Computed values

With BLYP, we obtain for Na8Tl2ClF7Br2 [Pm] (remark: doubtful: it includes the strain energy of another functional's geometry) a mixing energy relative to Na$_{4}$TlCl$_{4}$Br and Na$_{4}$TlF$_{4}$Br in the R$\bar{3}$m structure of 14.22 meV per atom. Calculations on Br2 Cl7 F1 Na8 Tl2 [Pm] with BLYP (remark: doubtful: it includes the strain energy of another functional's geometry) yield a mixing energy relative to Na$_{4}$TlCl$_{4}$Br and Na$_{4}$TlF$_{4}$Br in the R$\bar{3}$m structure of 12.88 meV per atom.